Calculated properties

Pb2FeBiO6 (space group C2/m), (010) surface, 5.7 Å film by r²SCAN (remark: not the ground state) => calculated band gap 1.5 eV
CaO2 (space group Pna21), (010) surface, 3.6 Å film by HSE => mean nearest-neighbour (NN) spacing 1.729 Å, vertical distance between the film's topmost and bottommost nuclei 1.916 Å, minimum distance between any two atoms 1.469 Å
NaLuRuH$_{6}$ (space group F$\bar{4}$3m), V$_\text{Lu}^{0}$ defect, cell size N$_{atoms}$ = 36 by MS-PBEl => net spin magnetisation per cell 3 μ_B, max. atomic spin moment m$_{s}$ 0.615 μ_B
SnZrNb2S8 (space group P3m1), neutral S-on-Sn antisite, 48-atom cell, from the pure elements by rVV10 => defect formation energy 2.3 eV
IrCo$_{2}$Pt (space group P4/nmm) by MS-PBEl => DOS within ~0.2 eV of E$_{F}$ 1.103 states/eV per atom, spin polarization near E$_{F}$ -2.91 %, max. atomic spin moment m$_{s}$ 1.924 μ_B
ordered In$_{0.5}$Al$_{1.5}$NAs (space group P3m1) by GGA-PBEsol => softest optical mode frequency at q = 0 (negative if unstable) 50.41 1/cm
PdAuAl$_{4}$ (space group P4/mmm), (101) facet, film 13.7 angstroms in thickness by optB88-vdW => work function φ 4.5 eV
YF$_{3}$ (space group P$\bar{3}$c1), La$_\text{Y}$ defect, 1 in every 6 substituted by ωB97X => calculated widest band gap in the vicinity of the Fermi level 15.45 eV, calculated electronic gap between occupied and empty levels 15.45 eV
Ti$_{4}$AuSbN$_{2}$ (space group P$\bar{6}$m2), V$_\text{N}^{0}$ defect, cell size N$_{atoms}$ = 32 by HSE12 => DOS within ~0.4 eV of E$_{F}$ 0.459 states/eV per atom
ordered Cu$_{2}$ZnSnSe$_{0.5}$S$_{1.5}$Te$_{2}$ (space group Cm) by HSE => calculated band gap 0.3 eV
CuNb$_{2}$O$_{6}$ (space group P$\bar{1}$), (100) facet, film 7.3 angstroms in thickness by r²SCAN+D3(BJ) (remark: not the ground state) => E$_{vac}$ − E$_{VBM}$ 6.4 eV
MgSnPAs (space group I212121), Ge substituting for As, 1 in 8 by r²SCAN => net spin magnetisation per cell 1 μ_B, max. atomic spin moment m$_{s}$ 0.334 μ_B